First-principles data

V2AuGe (P4)
functional: r²SCAN
formation energy: -0.23 eV per atom

tetragonal TiCo5Bi (P4/mmm, no. 123)
functional: r²SCAN
formation energy: 0.07 eV per atom

monoclinic ZnGe2P2 (P2, no. 3)
functional: r²SCAN+rVV10
formation energy: -0.21 eV per atom

triclinic CrVF8 (P-1, no. 2)
functional: r²SCAN+U
formation energy: -2.88 eV per atom

orthorhombic Mg2MnWN4 (Pmma, no. 51)
functional: r²SCAN
formation energy: -0.82 eV per atom

InZrSbO6 (P321)
functional: r²SCAN+rVV10
formation energy: -2.43 eV per atom

rhombohedral Rh2Se3 (R-3c, no. 167)
functional: r²SCAN+rVV10
formation energy: -0.51 eV per atom

rhombohedral Sr4ScO5 (R-3m, no. 166)
functional: r²SCAN
formation energy: -2.96 eV per atom

cubic LiCu4AlO8 (F-43m, no. 216)
functional: r²SCAN+U
formation energy: -1.24 eV per atom

In5As4P (R3m)
functional: r²SCAN+rVV10
formation energy: -0.35 eV per atom

monoclinic Sb2SiS5 (C2/c, no. 15)
functional: r²SCAN+rVV10
formation energy: -0.46 eV per atom

trigonal K2La4Al3Ta2WO18 (P-3, no. 147)
functional: HSE
formation energy: -3.03 eV per atom

Zn3WO6 (C2)
functional: r²SCAN
formation energy: -1.87 eV per atom

triclinic Te2Se2O3 (P1, no. 1)
functional: r²SCAN+rVV10
formation energy: -0.68 eV per atom

monoclinic CuMgOF2 (P2/m, no. 10)
functional: r²SCAN
formation energy: -2.55 eV per atom

monoclinic IrV2O5 (Pc, no. 7)
functional: r²SCAN+U
formation energy: -1.91 eV per atom

monoclinic YNb3C3 (Cm, no. 8)
functional: r²SCAN
formation energy: -0.61 eV per atom

tetragonal Ca2SnS4 (I-42d, no. 122), NM calculation
functional: r²SCAN+rVV10
formation energy: -1.58 eV per atom

monoclinic SrMn7O8 (P21, no. 4)
functional: r²SCAN+U
formation energy: -2.07 eV per atom

TiNb2O5 (P-1)
functional: r²SCAN+U
formation energy: -2.84 eV per atom

orthorhombic Li3Mg2Ni2RuO8 (Cmm2, no. 35)
functional: r²SCAN+U
formation energy: -1.99 eV per atom

orthorhombic Bi2Co2O5 (Pccn, no. 56)
functional: r²SCAN+U+rVV10
formation energy: -1.25 eV per atom

monoclinic ScGaSb2 (P2/m, no. 10)
functional: r²SCAN+rVV10
formation energy: -0.43 eV per atom

tetragonal FeIn2Se4 (I-4, no. 82)
functional: r²SCAN+rVV10
formation energy: -0.57 eV per atom

tetragonal Ni2Pd9InSe2 (P4/mmm, no. 123)
functional: r²SCAN
formation energy: -0.23 eV per atom

monoclinic Fe2TiO5 (C2/c, no. 15)
functional: r²SCAN+U
formation energy: -2.27 eV per atom
experimental value: Fe2TiO5 (pseudobrookite, Cmcm): formation enthalpy = -1753.5 kJ/mol (298 K)

cubic Li2CdGe (Fm-3m, no. 225)
functional: r²SCAN
formation energy: -0.25 eV per atom

orthorhombic Ag2Zn3O4 (Pna21, no. 33)
functional: r²SCAN
formation energy: -1.10 eV per atom

Zr2PON (P-3m1)
functional: r²SCAN+rVV10
formation energy: -2.25 eV per atom

tetragonal LaCo2AlO5 (P4/n, no. 85)
functional: r²SCAN+U
formation energy: -2.41 eV per atom

orthorhombic MgBeO2 (Pmn21, no. 31)
functional: r²SCAN
formation energy: -2.92 eV per atom

rhombohedral LaFe4Si2 (R-3m, no. 166)
functional: r²SCAN
formation energy: -0.38 eV per atom